{"compound": "a 4-atom Ti cluster on bare AlN(10-10)", "system": "lowest form found, unreacted with the surface", "method": "rev-vdW-DF2", "remark": "the same calculation in r2SCAN+rVV10 missed its lab check; a much lower form may have been missed; the flat form isn't level", "energy to split into adsorbed clusters of 2 and 2 atoms [eV]": 2.64}
{"compound": "4-atom Cu cluster on bare bixbyite In2O3(111)", "system": "most stable structure located, not reacted with the substrate", "method": "DFT-PBEsol", "remark": "the same calculation in r2SCAN+rVV10 missed its lab check; rests on an intact structure that is metastable against reacting with the surface", "energy to split into adsorbed clusters of 2 and 2 atoms [eV]": 1.52}